compound & case & method & remark & result \\
\hline
m-HfO$_2$ & Sr–vacancy defect pair (Sr$_{Hf}$–V$_{O}$) & HSE & the host may rearrange around Sr_Hf–v_O(+2); a lower state of Sr_Hf–v_O(+2) may be missing & total magnetization for charge state q = +2 0 μB \\
Si-I & Ge–N defect pair (Ge$_{Si}$–N$_{i}$) & HSE & - & total magnetization for charge state q = +1 0 μB; total magnetization for charge state q = 0 1 μB; total magnetization for charge state q = -1 0 μB \\